DFT results

## WSi2(001) [I4/mmm]/Ca4Al6O13(100) [I-43m]
r²SCAN+rVV10 results
remark: this method failed a lab check: work of separation
ideal work of separation: 1.04 J m⁻²

## CuAu(101) bonded to Mo-ended MoB2(0001)
r²SCAN+rVV10 results
ideal work of separation: 3.52 J m⁻²
wetting angle: 0 degrees
separation between the metal and substrate slabs: 2.25 Å

## Y2C(0001) [R-3m]/ZnF2(100) [P42/mnm]
r²SCAN+rVV10 results
remark: this method failed a lab check: work of separation
ideal work of separation: 2.91 J m⁻²

## MnPt(110) [P4/mmm]/Si3N4(10-10) [P31c]
r²SCAN+rVV10 results
remark: this method failed a lab check: work of separation
ideal work of separation: 2.30 J m⁻²

## LaYO3(001) [Pnma]/SiC(110) [F-43m]
r²SCAN+rVV10 results
ideal work of separation: 2.42 J m⁻²
d_min (film–substrate): 1.66 Å
interface dipole Δ: -2.28 eV

## SrAg5(11-21) [P6/mmm]/Pd4S(100) [P-421c]
r²SCAN+rVV10 results
ideal work of separation: 2.78 J m⁻²
d_min (film–substrate): 2.67 Å
contact potential difference Φ(SrAg5) − Φ(Pd4S): -1.35 eV

## MnF2(101) [P42/mnm]/CuInO2(01-12) [R-3m]
r²SCAN+rVV10 results
ideal work of separation: 0.84 J m⁻²
d_min (film–substrate): 2.12 Å
interface dipole Δ: 0.13 eV

## InN(11-20) [P63mc]/Ba2CaWO6(001) [I4/m]
r²SCAN+rVV10 results
ideal work of separation: 1.87 J m⁻²
d_min (film–substrate): 2.02 Å
interface dipole Δ: 1.09 eV

## VB(001) [Cmcm]/Bi12SiO20(110) [I23]
r²SCAN+rVV10 results
remark: this method failed a lab check: work of separation
ideal work of separation: 2.16 J m⁻²

## Pd(001) on NaF(001) (rock salt structure)
r²SCAN+rVV10 results
remark: this method failed a lab check: a work of adhesion's change between two substrates
ideal work of separation: 0.48 J m⁻²
metal–substrate work of adhesion Wa (not exceeding 2σ_metal): 0.48 J m⁻²
wetting angle: 140 degrees

## Ni2Si(100) [Pnma]/BaSi2O5(100) [Pnma]
r²SCAN+rVV10 results
remark: this method failed a lab check: work of separation
ideal work of separation: 0.74 J m⁻²

## W(110) bonded to TiC(001)
r²SCAN+rVV10 results
ideal work of separation: 4.04 J m⁻²
metal–substrate work of adhesion Wa (not exceeding 2σ_metal): 4.04 J m⁻²
wetting angle: 88 degrees
separation between the metal and substrate slabs: 1.52 Å